compound & symmetry & case & method & result \\
\hline
barium niobium oxide (Ba4Nb14O23) & Cmmm & neutral vacant oxygen site, site 4h at 0.34 0 0.5, O-rich & r2SCAN & energy of formation with atoms fixed at their unrelaxed positions 6.31 eV \\
C8H10BaN2O7(111) surface & C2/c & 2 H (out of CH4O2) termination above O, half a plane of H, CH2O2 (out of CH4O2) and H, from the bulk band edges & r2SCAN+rVV10 & CBM depth below vacuum 2.2 eV \\